When V_O with added S near the a-ZrO2/a-Al2O3 interface (z = 0.1 Å into amorphous Al2O3, with z = 0 at interface 1) is calculated with HISS (remark: one site in one model; a metastable level in HSE06; the passivant doesn't stay bonded at the defect; the defect moves or rebonds away from this site; includes a wider rearrangement of the stack; an unsure charge correction; the same calculation in HSE06 missed its lab check), the transition level above valence band of amorphous ZrO2 (+6/+5) is 3.65 eV. When vacant O site near the boundary between non-crystalline ZrO2 and non-crystalline SiO2 (at a depth of 4.7 Å in amorphous ZrO2 from interface 2, 2-fold coordinated by Zr) is calculated with TASK (remark: one site in one model; a metastable level in HSE06; the glass itself may hold the carrier; includes a wider rearrangement of the stack; not converged with the cell's size; an unsure charge correction; a lower structure may be missing; the same calculation in HSE06 missed its lab check), the transition level above valence band of amorphous ZrO2 (+2/+1) is 4.28 eV.